Calculated properties

formula & space group & system & functional & remark & result \\
\hline
amorphous phase of In-Ga-Zn-O with 4:1:1 cation stoichiometry & - & O atom (bonded to 3 In and 1 Zn at 2.04 to 2.27 Å), defect-free quenched configuration #7 & HSE06 on r2SCAN geometries & such values missed their lab check; a learned potential made the glass & ¹⁷O quadrupolar coupling constant C_Q 2.15 MHz \\
amorphous InGaO_x (In/Ga = 1/5) & - & O atom (bonded to 3 Ga; 2.84 Å from the defect) at an O vacancy holding two H (charge +2; as one H on metal and a hydroxyl; the missing O was bonded to 3 Ga; nearest metals Ga at 1.8 Å, Ga at 2.1 Å, Ga at 2.1 Å, Ga at 3.1 Å and Ga at 3.6 Å) & r2SCAN & such values missed their lab check; a learned potential made the glass; the sign means little, as η is near 1 & ¹⁷O quadrupolar coupling constant C_Q 3.96 MHz; EFG tensor asymmetry 0.97 \\
bare bixbyite In2O3(111) & - & F atom (bonded to 2 In of the surface) of reacted SiF4 (split into F3Si (on O) and F (on In)), coverage 0.56 per nm² & r2SCAN+rVV10 & other products may be lower & shortest F–In_surf bond distance 2.21 Å; F-In bond length to surface (max) 2.32 Å; vertical distance above the highest heavy atom of the adsorbate-free surface 0.3 Å \\
a regular C-C bond near the interface of SiO2 on the polar faces of 4H-SiC (model 4) & - & 1.1 Å into the 4H-SiC from interface 1, the Si face, (0001), of 4H-SiC against SiO2, total charge 0, reaction: C-C + H2O → C-OH + H-C & HISS + transition-state theory with a kT/h prefactor & one path at one site in one model; not checked against measurements & log10 kf (kf in s⁻¹, ZPE-corrected) at 125 °C -30.4; log10 kf (kf in s⁻¹, ZPE-corrected) at 400 °C -12.5; log10(k_reverse [s⁻¹]) at 125 °C, incl. ZPE -17.7; log10(k_reverse [s⁻¹]) at 400 °C, incl. ZPE -4.9 \\
alpha-quartz silica & - & Cuᵢ-Sn_Si associate, charge +2, spin 1/2, about C1 symmetry, nucleus: Cu with 4 O at 1.87 to 2.22 Å, part of the defect and with the most spin & HSE06 & transition-metal guests' couplings missed their lab check; much of the isotropic part may be the PAW potential's error; the orbital term is left out, and may be large & ⁶³Cu isotropic hyperfine constant 36.5 MHz \\
non-crystalline HfOF₂ & - & reaction Hf* + 4 F* + 2 Sn(acac)2(g) → Hf vacancy + HfF2(acac)2(g) + 2 SnF(acac)(g) at a top Hf atom (originally bonded to 6 F), surface unit cell of 1.39 nm² & HSE06-D3(BJ)//r2SCAN+rVV10 & r2SCAN+rVV10 missed its lab check on which materials etch; one site of one small amorphous model & overall ΔE per removed atom 1.53 eV \\
scandium trialuminide (Al₃Sc) & Pm-3m & free-standing (111) slab, 3.07 nm thick,, slab of 13 atomic layers, ordered F adlayer (3.5 atoms/nm²) on the top surface & r2SCAN & - & density of states at the Fermi energy per conductor atom 0.327 states/(eV atom) \\
atomic P on the Mo/Si-terminated tetragonal MoSi2(110) surface & - & phosphorus coverage of 1.9 nm⁻², most stable position & rev-vdW-DF2 & - & largest atomic displacement in the host lattice 0.13 Å; elastic energy of the host crystal 0.17 eV \\
Ta(110) with 3.3 F per nm² on its terrace & - & etch step *TaOF + *F → TaOF2(g) (the Ta is an adatom, and takes F from the terrace), 1.23 nm² cell & r2SCAN+rVV10 & not checked against measurements; its electronic state is in doubt & energy barrier of the back reaction from the adsorbed products 0.03 eV \\
amorphous phase of In-Ga-Zn-O with 5:1:3 cation stoichiometry & - & Ga atom (with a share of the trapped electrons; neighbours O at 1.88, 1.95 and 1.97 Å; nearest metal In at 2.64 Å; 4.63 Å from the defect) at interstitial H (charge -1; as a hydroxyl; nearest metals Zn at 2.6 Å, Zn at 2.6 Å, In at 2.6 Å, In at 2.6 Å and Ga at 2.7 Å) & r2SCAN & a learned potential made the glass; metals trap two of the electrons, and in HSE06 such forms are almost never as stable as charge +1; includes a lasting rearrangement of the glass & change in s-orbital occupation in the atomic sphere relative to the same atom in the defect-free structure 0.12 \\
clean InP(110) & - & C atom (bonded to H and 2 O) of intact adsorbed HCOOH, at a coverage of 0.68/nm² & r2SCAN+rVV10 & - & C-H bond distance 1.10 Å; d_min(C–O) 1.23 Å; longest C–O bond length 1.30 Å; vertical distance above the highest heavy atom of the adsorbate-free surface 2.0 Å \\
amorphous InZnO_x (In/Zn = 1/2) & - & O atom (bonded to 3 In and 1 Zn; 2.17 Å from the defect) at interstitial H (charge +1; as a hydroxyl; nearest metals Zn at 2.4 Å, Zn at 2.5 Å, In at 2.7 Å, In at 2.7 Å and Zn at 3.0 Å) & HSE06 on r2SCAN geometries & such values missed their lab check; a learned potential made the glass & ¹⁷O quadrupolar coupling constant C_Q 1.95 MHz \\
zinc-blende GeSi & F-43m & Sr on Si's site, ordered model, neutral, Sr relaxed off the site, like an interstitial beside a vacancy, 1e20 defects/cm³ & HSE06 (partly with r2SCAN force constants) + T-matrix and Boltzmann transport & the same calculation in r2SCAN missed its lab check; rough, as its electronic state depends on the k-points; the real, disordered material conducts heat much less well; rough, as an atom is too loosely held to be harmonic & avg. phonon-defect relaxation rate 1/τ_def (f = 0.5 THz) 0.16 ns⁻¹; avg. phonon-defect relaxation rate 1/τ_def (f = 1 THz) 72 ns⁻¹; avg. phonon-defect relaxation rate 1/τ_def (f = 1.5 THz) 34 ns⁻¹; avg. phonon-defect relaxation rate 1/τ_def (f = 2 THz) 88 ns⁻¹; avg. phonon-defect relaxation rate 1/τ_def (f = 3 THz) 150 ns⁻¹; avg. phonon-defect relaxation rate 1/τ_def (f = 4 THz) 120 ns⁻¹ \\
wurtzite aluminum nitride & - & O_N-Ge_Al associate, charge -1, spin 1/2, about C1 symmetry, nucleus: O with 3 Al at 1.77 to 1.84 Å, part of the defect, 2.59 Å from the atom with the most spin & PBEsol on HSE06 geometries & this charge is never the stable one & ¹⁷O hyperfine coupling (Axx + Ayy + Azz)/3 2.19 MHz; electron–nuclear dipolar coupling constant T for ¹⁷O (A∥ = A_iso + 2T) -3.30 MHz; ¹⁷O quadrupole coupling constant 3.59 MHz; net spin within the atom's Voronoi cell 0.025 electrons \\
the gas-phase ligand exchange TiH3Br + AlH3 → TiH4 + AlH2Br & - & - & collision-limit rate theory on ωB97M-V//ωB97X-D3(BJ) & not checked against measurements; no saddle was found, and the real rate may be far lower; the pair may be trapped as a complex & upper bound on log10(reaction probability per collision) at 100 °C (high-pressure limit) -6.4; upper bound on log10(reaction probability per collision) at 200 °C (high-pressure limit) -5.1; upper bound on log10(reaction probability per collision) at 300 °C (high-pressure limit) -4.2; upper bound on log10(reaction probability per collision) at 400 °C (high-pressure limit) -3.6 \\
vapor-phase ligand metathesis of BBr(CH₃)₂ with Al(CH₃)₃ giving B(CH₃)₃ and Al(CH₃)₂Br & - & - & ωB97M-V//ωB97X-D3(BJ) & - & κ_Eckart (highest TS, 100 °C) 1; κ_Eckart (highest TS, 200 °C) 1; κ_Eckart (highest TS, 300 °C) 1; κ_Eckart (highest TS, 400 °C) 1 \\